Calculated properties

We ran HSE06 on r2SCAN geometries on a Ga atom (bonded to 4 O at 1.81 to 1.92 Å) in am-Ga2O3 (defect-free, melt-quenched sample 5) (remark: such values missed their lab check; a learned potential made the glass; the sign means little, as η is near 1) and found that its quadrupole interaction constant C_Q of the ⁷¹Ga nucleus is 21.6 MHz.

We ran DFT-HSE06 on C on O's site next to Zr on Al's site in alpha-Al2O3 [R-3c] (charge 0, spin 1/2, about C1 symmetry, nucleus: O with 4 Al at 1.86 to 1.97 Å, 2.63 Å from the atom with the most spin) and found that its ¹⁷O principal hyperfine coupling constant (smallest in magnitude) is -17.8 MHz, its intermediate-magnitude principal value of the ¹⁷O hyperfine tensor is -17.9 MHz, its oxygen-17 hyperfine interaction tensor eigenvalue farthest from zero is -33.6 MHz and its core-polarisation term of the isotropic ¹⁷O HFCC is 3.78 MHz.

We ran DFT-PBEsol on an added oxygen atom in amorphous VN (begun with parallel moments, in one cell, at the most stable site, with nearby atoms V 1.92, V 1.95, V 2.00, V 2.08 Å away) (remark: a learned potential made the glass) and found that its O Bader charge is -1.11 e, its approximate partial volume of O is 4.3 Å^3, its change in supercell magnetic moment upon O insertion is -0.01 Bohr magnetons and its largest displacement of any host atom (here N) is 1.27 Å.

When the reaction AlH(CH3)2* → AlH(CH3)* + CH3* on Al-terminated θ-CuAl2(001) precovered with 3.8 (Cp) per nm² (1.83 nm² cell) is calculated with harmonic transition-state theory on RPBE//rev-vdW-DF2 (remark: the barrier may be far too high, as the path may not begin at the reactant's lowest pose; the saddle has no imaginary mode on a rigid slab; the surface itself rearranges; the layer rearranges into a higher form than its reference, and a lower one may exist; the search may have missed a lower arrangement of the layer), the log₁₀ of the reaction probability per gas-surface collision at 300 °C, without blocking by the layer is -23.8.

When an yttrium-on-zirconium substitution in zircon-type ZrSiO4 (charge -1, atom: O with 1 Si at 1.61 Å, 1 Zr at 2.19 Å and 1 Y at 2.23 Å, 2.2 Å from the defect) is calculated with r2SCAN ΔSCF (remark: such values missed their lab check), the O 1s core-level binding energy shift from the defect-free crystal is -0.59 eV, the O 1s BE shift due to initial-state effects, relative to the perfect lattice is -0.72 eV and the final-state term of the O 1s CLS (referenced to the defect-free bulk) is 0.13 eV.

When a shorted metal/ferroelectric/metal capacitor with P4mm BaTiO3 (001) on SrO-ended SrRuO3(001) (bottom) and under SrO-ended SrVO3(001) (top) (17 cation planes thick, ending in TiO2, cubic perovskite SrRuO3 and cubic perovskite SrVO3 strained to fit the film, abrupt single-domain model, polarized away from the top interface, reached by spontaneous reversal from the opposite polarity, planes counted from the interface that the polarization points away from) is calculated with r2SCAN+rVV10 (remark: not checked against measurements), the DOS at the Fermi level in cation layer 1 is 0.0069 per eV per cation, the DOS at the Fermi level in cation layer 2 is 0.00013 per eV per cation, the DOS at the Fermi level in cation layer 3 is 0.00032 per eV per cation, the DOS at the Fermi level in cation layer 4 is 4.8e-06 per eV per cation, the DOS at the Fermi level in cation layer 5 is 1.8e-05 per eV per cation and the DOS at the Fermi level in cation layer 6 is 2.4e-07 per eV per cation.

We ran rev-vdW-DF2 on atomic nitrogen adsorbate on unpassivated ZrN(100) (at an adsorbate coverage of 0.73 per square nanometre) and found that its shortest N(adsorbate)-Zr(surface) bond length is 2.01 Å.

When Mg on C's site next to a vacancy of C in C [Fd-3m] (charge -2, spin 1, about D3d symmetry, nucleus: C with 4 C at 1.53 to 1.55 Å, 2.42 Å from the atom with the most spin, mean of 12 alike) is calculated with DFT-HSE06, the ¹³C Fermi contact term a is 5.48 MHz, the anisotropic ¹³C HFC A_aniso (A∥ = A_iso + 2A_aniso) is 1.17 MHz, the spin-up minus spin-down electron count in the atom's Voronoi cell is 0.015 electrons, the spin-up minus spin-down s occupation in the atom's PAW sphere is 0.002 electrons and the p contribution to the site's PAW-sphere spin magnetisation is 0.010 electrons.

When an O vacancy with added NH near the interface of amorphous HfO2 on amorphous In2O3 (2.0 Å into the amorphous HfO2 from interface 1) is calculated with HISS (remark: one site in one model; a metastable level in HSE06; the passivant doesn't stay bonded at the defect; a nearby site is lower; a lower state of another sort isn't counted; includes a wider rearrangement of the stack; the same calculation in HSE06 missed its lab check), the defect level (+5/+4) above EV of a-In2O3 is 1.26 eV.

We ran TASK on Na_i point defect near the interface of a-Al2O3 on a-InGa3Zn2O8 (1.5 Å into the amorphous InGa3Zn2O8 from interface 2, bonded to 5 O + 1 Zn at charge +1) (remark: one site in one model; shallow levels aren't counted; includes a wider rearrangement of the stack; the defect moves or rebonds away from this site) and found that its only stable charge state within the gap of amorphous InGa3Zn2O8 is 1 e.

We ran DFT-r2SCAN on an oxygen–titanium defect pair (O_i–Ti_Si) in 4H-SiC (4H polytype, 0 charge state, C site with 4 Si neighbors at 1.88–1.90 Å and Si site with 4 C neighbors at 1.88–1.89 Å) and found that its Bader charge of one C atom 1.5 Å from the defect center is -1.24 e, its average Bader charge of 2 C atoms 2.3 Å from the defect center is -2.51 e, its Bader charge of one Si atom 2.5 Å from the defect center is 2.84 e, its Bader charge of one C atom 2.7 Å from the defect center is -2.72 e, its Bader charge of one C atom 2.8 Å from the defect center is -2.55 e and its average Bader charge of 2 Si atoms 2.8 Å from the defect center is 2.75 e.

We ran HSE06 on r2SCAN+rVV10 geometries on an NbOI2-type monolayer of NbOClI (Cl above, I below) (in a form with no polar shift, on the polar form's lattice) (remark: not checked against measurements) and found that its energy change on going from the polar form to this one is 59.57 meV per 8-atom cell.

We ran binary-encounter-Bethe (BEB) theory on G0W0 levels//ωB97X-D3(BJ) on gaseous InMe2(acac) (name: (acetylacetonato)dimethylindium) (remark: not checked against measurements) and found that its total electron-impact ionization cross section at 10 eV is 0.309 Å², its total electron-impact ionization cross section at 12 eV is 1.27 Å², its total electron-impact ionization cross section at 15 eV is 3.67 Å², its total electron-impact ionization cross section at 20 eV is 9.35 Å², its total electron-impact ionization cross section at 30 eV is 17.7 Å² and its total electron-impact ionization cross section at 50 eV is 25.0 Å².

When the reaction O-H* + Si3H8 → O-SiH2(SiH3)* + SiH4 (first ligand exchange) on α-cristobalite SiO2(101) surface with 4.9 single silanol groups/nm² (simulation box cross-sectional area: 1.63 nm2) is calculated with r2SCAN+rVV10, the product bond length r(Si–O) for the newly formed bond is 1.65 Å.

We ran HSE06 ΔSCF on r2SCAN+rVV10 geometries on a Cl atom (in Cl4Si2; bonded to Si, and to Al of the surface; one of 2 alike) of reacted Si2Cl6 (split into Cl4Si2 (on Al and N) and 2 × Cl (on Al)) on pristine AlN(10-10) (surface concentration Γ = 1.08 nm⁻²) (remark: its lab check passed, but had no case like this; other products may be lower) and found that its binding energy Eb of the chlorine 2p3/2 level with respect to the vacuum level of the surface without adsorbates (calibrated to one measured line) is 205.47 eV.

We ran HSE06 ΔSCF on r2SCAN+rVV10 geometries on an O atom (in C4H13N2OZr; bonded to H and Zr; accepting an H bond from O) of the adsorbed product of the step O-Zr(NMe2)3* + H2O → O-Zr(NMe2)2(OH)* + HNMe2 (earlier: Zr(NMe2)4 binds at O-H and loses NMe2 as HNMe2) on La2O3(0001) (hexagonal, hydroxylated, 10.0 OH/nm²) (surface concentration Γ = 0.83 nm⁻²) (remark: its lab check passed, but had no case like this; one of several forms of this termination; the surface is metastable, as it has a lower form; the product may have lower forms; a little less sure, as it converged slowly) and found that its binding energy Eb of the oxygen 1s level with respect to the vacuum level of the surface without adsorbates (calibrated to one measured line) is 534.25 eV.

When the reaction Ni(EtCp)2* → Ni(cyclo[C(CHCH3)CHCHCHCH])(EtCp)* + H* on Ni/Si-terminated NiSi(111) precovered with 5.2 Cl per nm² (slab area 1.54 × 10⁻¹⁴ cm² per cell) is calculated with rev-vdW-DF2 (remark: this method missed its lab check on clean surfaces' barriers; the layer rearranges into a higher form than its reference, and a lower one may exist; the search may have missed a lower arrangement of the layer), the activation energy from the adsorbed reactant is 0.85 eV and the change in apparent activation energy relative to the clean surface, both measured from the gas phase is 0.62 eV.

We ran r2SCAN+rVV10 on the removal of one surface atom as H2O(g) on clean (100) surface of MgO following HCl adsorption to a coverage of 8.5 molecules/nm² (periodic surface cell, 1.41 nm² in area) (remark: not checked against measurements; a rebuilt layer, which a real surface needn't reach; an upper bound) and found that its removal energy of the most easily removed site found, with surface species providing any ligands is 2.85 eV.

When antipolar orthorhombic (Pbca) ZrO2 with Ga on 6.25% of the cation sites and compensating vacancies on 1.56% of the O sites (clamped to the polar phase's (001) plane at +3% biaxial strain, in its own lowest orientation, one quasi-random Zr30Ga2O63 cell) is calculated with DFT-PBEsol (remark: not checked against measurements), the shortest lattice parameter of the pseudocubic cell is 4.889 Å, the pseudocubic lattice parameter bpc, with apc ≤ bpc ≤ cpc is 5.192 Å and the largest of the three pseudocubic cell lengths is 5.405 Å.

When a surface Zr atom (bonded to 6 O, and to F of the adsorbate; 0.9 Å below the adsorbate-free surface's top heavy atom; one of 2 alike) beside intact adsorbed octafluorocyclobutane on pristine monoclinic ZrO2(-111) (surface concentration Γ = 0.75 nm⁻²) is calculated with r2SCAN ΔSCF on r2SCAN+rVV10 geometries (remark: its lab check passed, but had no case like this; its calibration, in a metal, may not carry over; less sure for a transition metal in a compound), the binding energy Eb of the zirconium 3d5/2 level with respect to the vacuum level of the surface without adsorbates (calibrated to one measured line) is 186.69 eV.

We ran r2SCAN+rVV10 on an unsupported 6-cation-layer (001) slab cleaved from ferroelectric o-Hf0.5Zr0.5O2 (Pca21) (polar axis c, Hf and Zr in alternate planes, with 1 × (3 O replaced by 2 N) on each face per 26 Å² cell, faces named by its polarization as cut) (remark: not checked against measurements; the film left that phase as it relaxed, and what it became depends on the search) and found that its half the slab's total excess 2D stress along the 5.04 Å lattice vector (tensile positive) is -4.40 N/m, its excess stress per surface transverse to the 5.04 Å cell edge (positive values tensile) is 0.61 N/m and its magnitude of the shear component of the excess stress per face along the 5.04 Å axis is 0.93 N/m.

When a titanium–silicon defect pair (Ti_Hf–Si_Hf) in o-HfO2 [Pca21] (charge -3, spin 3/2, about C1 symmetry, nucleus: Ti with 7 O at 2.19 to 2.40 Å, part of the defect and with the most spin) is calculated with PBEsol on HSE06 geometries (remark: transition-metal guests' couplings missed their lab check; a state with opposed spins is lower; the ground state is unsure; much of the isotropic part may be the PAW potential's error; the electron may be partly the host's own; the orbital term is left out, and may be large), the isotropic part of the ⁴⁷Ti hyperfine tensor is 19.6 MHz.

When a Ga atom (bonded to 4 O; 3.13 Å from the defect) at an O vacancy holding one H (charge +1; as H on metal; the missing O was bonded to 3 Ga; nearest metals Ga at 1.6 Å, Ga at 2.8 Å, Ga at 2.9 Å, In at 3.1 Å and Ga at 3.5 Å) in amorphous In-Ga-O with In:Ga = 1:2 is calculated with HSE06 on r2SCAN geometries (remark: such values missed their lab check; a learned potential made the glass; the sign means little, as η is near 1), the quadrupole interaction constant C_Q of the ⁷¹Ga nucleus is -18.0 MHz.

We ran RPBE on rescaled rev-vdW-DF2 geometries on atomic C on the TiN(100) surface (1.4 C/nm², most stable site) (remark: the same calculation in rev-vdW-DF2 missed its lab check on pure metals; run without spin, though it may be magnetic) and found that its chemisorption energy of C for μ_C = E(CH4) − 2 E(H2) (gas-phase references, negative if exothermic) is 3.70 eV.